* ordered K$_{0.5}$Na$_{0.5}$LiSO$_4$ (P2$_1$2$_1$2$_1$, No. 19): DFT-r2SCAN V$_{zz}$(K) 1.21 ×10²¹ V/m², (V$_{xx}$ − V$_{yy}$)/V$_{zz}$ at the K site 0.89, magnitude of the K quadrupole coupling constant 1.76 MHz, position of the highest-frequency peak in the potassium NQR spectrum 0.992 MHz, V$_{zz}$(Na) 0.79 ×10²¹ V/m², (V$_{xx}$ − V$_{yy}$)/V$_{zz}$ at the Na site 0.98
* Cs2InSbI6 (R-3): r2SCAN+rVV10 V$_{zz}$(Cs) 0.77 ×10²¹ V/m², (V$_{xx}$ − V$_{yy}$)/V$_{zz}$ at the Cs site 0.00, magnitude of the Cs quadrupole coupling constant 0.064 MHz, position of the highest-frequency peak in the cesium NQR spectrum 0.014 MHz, V$_{zz}$(In) 0.48 ×10²¹ V/m², (V$_{xx}$ − V$_{yy}$)/V$_{zz}$ at the In site 0.00
* Pt$_4$AlSi$_3$ (Pm, No. 6): DFT-r2SCAN V$_{zz}$(Al) -1.65 ×10²¹ V/m², (V$_{xx}$ − V$_{yy}$)/V$_{zz}$ at the Al site 0.82, magnitude of the Al quadrupole coupling constant 5.84 MHz, position of the highest-frequency peak in the aluminum NQR spectrum 1.59 MHz
* Pd$_3$Sn$_2$P (Cmc2$_1$, No. 36): DFT-r2SCAN V$_{zz}$(Sn) 17.6 ×10²¹ V/m², (V$_{xx}$ − V$_{yy}$)/V$_{zz}$ at the Sn site 0.83, V$_{zz}$(P) -2.83 ×10²¹ V/m², (V$_{xx}$ − V$_{yy}$)/V$_{zz}$ at the P site 0.95
* Ca$_2$Au$_9$Sn (R$\bar{3}$m, No. 166): DFT-r2SCAN V$_{zz}$(Ca) 0.35 ×10²¹ V/m², (V$_{xx}$ − V$_{yy}$)/V$_{zz}$ at the Ca site 0.00, magnitude of the Ca quadrupole coupling constant 0.341 MHz, position of the highest-frequency peak in the calcium NQR spectrum 0.073 MHz, V$_{zz}$(Sn) -11.1 ×10²¹ V/m², (V$_{xx}$ − V$_{yy}$)/V$_{zz}$ at the Sn site 0.00
* BaMgAu$_2$Al$_2$ (P$\bar{3}$m1, No. 164): DFT-r2SCAN V$_{zz}$(Ba) -9.22 ×10²¹ V/m², (V$_{xx}$ − V$_{yy}$)/V$_{zz}$ at the Ba site 0.00, magnitude of the Ba quadrupole coupling constant 52.6 MHz, position of the highest-frequency peak in the barium NQR spectrum 26.3 MHz, V$_{zz}$(Mg) 0.79 ×10²¹ V/m², (V$_{xx}$ − V$_{yy}$)/V$_{zz}$ at the Mg site 0.00
* SrYGa4 (I-4m2): DFT-r2SCAN V$_{zz}$(Sr) -0.69 ×10²¹ V/m², (V$_{xx}$ − V$_{yy}$)/V$_{zz}$ at the Sr site 0.00, magnitude of the Sr quadrupole coupling constant 5.08 MHz, position of the highest-frequency peak in the strontium NQR spectrum 0.847 MHz, V$_{zz}$(Y) -1.40 ×10²¹ V/m², (V$_{xx}$ − V$_{yy}$)/V$_{zz}$ at the Y site 0.00
* Zn2Cr2O7 (C2/c): r2SCAN+U V$_{zz}$(Zn) 3.66 ×10²¹ V/m², (V$_{xx}$ − V$_{yy}$)/V$_{zz}$ at the Zn site 0.20, magnitude of the Zn quadrupole coupling constant 10.8 MHz, position of the highest-frequency peak in the zinc NQR spectrum 3.21 MHz, V$_{zz}$(Cr) -3.13 ×10²¹ V/m², (V$_{xx}$ − V$_{yy}$)/V$_{zz}$ at the Cr site 0.98